We ran detailed balance with unit sticking on rev-vdW-DF2 on tmeda adsorbed on Si-terminated CoSi2(111) (tmeda: tetramethylethylenediamine) (remark: this method missed its lab check on binding energies) and found that its log10 of the desorption rate constant in s⁻¹ at 200 °C is 2.9, its log10 of the desorption rate constant in s⁻¹ at 300 °C is 5.7 and its log10 of the desorption rate constant in s⁻¹ at 400 °C is 7.6.

When the aqueous cleavage of the Ge-O bond of Ge(OH)3-OGe(OH)3 (a cluster model of GeO2) by two HF (3 further explicit waters, etchant at 1 mol/L, its parts already together, associative path) is calculated with PBE0-D3(BJ)/SMD//B3LYP-D4 (remark: this method missed its lab check; in ωB97M-V/SMD it lies below a neighboring minimum, so is no barrier from that side), the ΔG(separated reactants → TS2) at 25 °C (H transfer) is 15.3 kJ/mol.

We ran harmonic transition-state theory on RPBE//rev-vdW-DF2 on the reaction MeCpH* → (MeCp)* + H* on Pt(111) (MeCpH: 1-methylcyclopentadiene) and found that its log10(kf/s⁻¹) at 200 °C is 8.0, its log10(kf/s⁻¹) at 300 °C is 9.0, its log10(kf/s⁻¹) at 400 °C is 9.8, its log10 of the reverse reaction rate per site in s⁻¹ at unit coverages and 300 °C is 7.4 and its log10 of the reaction probability per gas-surface collision at 300 °C is -4.4.

We ran TASK on r²SCAN+rVV10 geometries on a shorted capacitor of monoclinic (P21/c) ZrO2 (001) between Ti-ended TiN(111) electrodes (8 cation planes thick, clamped to the polar phase's lattice, twofold axis a along the polar phase's long axis, rock-salt TiN strained to fit the film, abrupt single-domain model) (remark: not checked against measurements) and found that its magnitude of the normal component of the electric field within the film is 0.0 MV/cm.

When the reaction [C2H5O]* + MoCl5 → Cl* + [C2H5O]MoCl4 at a full inhibitor layer of ethanol (bound by EtOH + OH* → C2H5O* + H2O; 4.1 per nm²), less one molecule per cell, on amorphous TiO2 with 4.1 OH/nm² (1.46 nm² cell) is calculated with r²SCAN+rVV10 (remark: not checked against measurements; one patch of a glass that a learned potential made), the overall reaction energy, separated reactants to separated products is -0.49 eV.

When an ordered monolayer of the phosphonic acid C8H19O3P (R-PO(OH)2 → RPO3H* + H*, R = octyl, H* on a surface anion) on bare α-Al2O3(0001) (5.11 molecules per nm², 1 per cell) is calculated with r²SCAN+rVV10 on rev-vdW-DF2 geometries (remark: not checked against measurements; protons moved, so the layer isn't quite the equation's product; includes a rearrangement of the surface), the ΔE_rxn per molecule (vs uncoated surface + gas, negative if favourable) is -4.30 eV.

When an O atom (bonded to 3 In and 1 Zn; 2.70 Å from the defect) at an O vacancy holding one H (charge -1; as H on metal; the missing O was bonded to 4 In; nearest metals In at 1.9 Å, In at 2.0 Å, In at 2.5 Å, In at 2.7 Å and Ga at 3.6 Å) in amorphous InGaZnO4 of low density (5.53 g/cm³) is calculated with HSE06 on r²SCAN geometries (remark: such values missed their lab check; a learned potential made the glass; metals trap two of the electrons, and in HSE06 such forms are almost never as stable as charge +1; includes a lasting rearrangement of the glass), the oxygen-17 quadrupolar coupling C_Q is 0.76 MHz.

When an adlayer of Al(CH3) on Al/Ir-terminated IrAl(110) (1.02 nm² cell) is calculated with RPBE//rev-vdW-DF2 (remark: not checked against measurements; the surface itself rearranges; a forced packing, past saturation), the adsorbate formation energy averaged over the layer, 10.8 nm⁻², with chemical potentials set by Al(s), CH4(g) and H2(g) is 0.54 eV.